{"compound": "BiIrSe", "space_group": "Pmn21, No. 31", "method": "r²SCAN+rVV10", "V/N [Å³/atom]": 21.9}